Computed values

When the (112) surface of orthorhombic LaGaO3 (Pnma) is calculated with DFT-r2SCAN, the ionization energy is 6.40 eV.

When a (100)-oriented surface of periclase (magnesium monoxide) is calculated with DFT-r2SCAN, the ionization energy is 5.44 eV. Experimentally, the (100) surface of MgO (Fm-3m) has an ionisation energy of 6.7 eV (rock-salt, (100) face).

We ran r2SCAN+rVV10 on the (01-11) surface of Th2N2S (P-3m1) and found that its ionization energy is 4.54 eV.

When calcite-type gallium orthoborate (10-14) (R-3c, rhombohedral) is calculated with DFT-r2SCAN, the ionization energy is 7.77 eV.

When hexagonal tripotassium antimonide (0001) is calculated with r2SCAN+rVV10, the ionization energy is 2.41 eV. When K3Sb (phase not stated) is measured, the ionisation energy is 2.6 eV (film, effective photoemission threshold of photocathode).

When HfTeS (001) (Pnma, orthorhombic) is calculated with DFT-r2SCAN, the ionization energy is 5.12 eV.

When zincblende beryllium selenide (110) (F-43m, cubic) is calculated with r2SCAN+rVV10, the ionization energy is 6.21 eV.

We ran r2SCAN+rVV10 on the (0001) surface of ZnSe (P-3m1) and found that its ionization energy is 6.09 eV. Experimentally, ZnSe (F-43m) has an ionisation energy of 6.7 eV (approximate).